the (110) SrMg2CrN4 surface [Pmn2_1] (8.8 Å thick) was studied in HSE06 hybrid DFT, where its computed band gap equals 2.3 eV.
Within HSE06 hybrid DFT, the (0001) VW8Mo4 surface [R-3m] (11.7 Å thick) is found to have a computed band gap of 0.0 eV.
Within HSE06 hybrid DFT, the (110) surface of NbRu2Fe [P4/mmm] (4.4 Å film) is found to have a computed band gap of 0.0 eV.
the (010) Pt4Pd3 surface [Immm] (5.9 Å thick) was studied in DFT (PBEsol), where its computed band gap equals 0.0 eV.